Compound	Space group	Method	Result
cubic barium silver silicide (BaAgSi)	P213	r²SCAN	intensity reflection coefficient at 450 nm 50 %; intensity reflection coefficient at 550 nm 50 %; intensity reflection coefficient at 633 nm 43 %; intensity reflection coefficient at 650 nm 42 %
monoclinic lithium aluminum iridium oxide (Li4AlIrO6)	C2	r²SCAN	magnetization M 0.2 μB/atom
orthorhombic Ga3Sn intermetallic	Cmcm	r²SCAN	ε2^inter(3 eV) 7.9; ε2^inter(5 eV) 1.7
BaCa(SO4)2	P-3m1	r²SCAN	energy spacing of the two uppermost valence bands 0.04 eV